cubic HfO2(111) with an orthorhombic Pb3O4(110) overlayer | r2SCAN+rVV10 | work of separation: 0.571 J/m² | minimum interfacial distance: 2.12 Å | interface dipole barrier: -1.07 eV
cubic Lu2O3(110) with a rhombohedral Sr3P2O8(01-12) overlayer | r2SCAN+rVV10 | work of separation: 1.61 J/m² | minimum interfacial distance: 2.12 Å | interface dipole barrier: -0.140 eV
F-43m TiCoSb(100) on Fm-3m MgO(100) | r2SCAN+rVV10 | work of separation: 1.01 J/m² | minimum interfacial distance: 1.96 Å | interface dipole barrier: 0.878 eV
rhombohedral RbLaO2(10-14) with a cubic Ir(100) overlayer | r2SCAN+rVV10 (remark: this method failed a lab check: work of separation) | work of separation: 1.37 J/m²